First-principles data

* Ba atom inserted into amorphous Si3N4, total charge 0, sample mean over the set of cells: PBEsol on r2SCAN geometries (remark: not checked against measurements; a learned potential made the glass; the guest binds to a flaw of the glass in some cells; a lower path may be missing) E_m for migration 10 Å away from the lowest-energy site 7.39 eV
* Sc atom inserted into amorphous InGaZnO4, total charge +3, sample mean over the set of cells: HSE06 on r2SCAN geometries (remark: not checked against measurements; a learned potential made the glass; a lower path may be missing) E_m for migration 10 Å away from the lowest-energy site 3.15 eV
* extra Cu atom in fluorosilicate glass (SiOF) with 7% F, total charge 0, sample mean over the set of cells: r²SCAN (remark: not checked against measurements; the glass is a bond-switching model) E_m for migration 10 Å away from the lowest-energy site 0.37 eV
* atomic Mo incorporated interstitially in silicon-rich a-SiN:H ([H] = 13 at.%), total charge +1, sample mean over the set of cells: HSE06 on r2SCAN geometries (remark: not checked against measurements; the glass is a bond-switching model; an electronic state is unsure) E_m for migration 10 Å away from the lowest-energy site 3.13 eV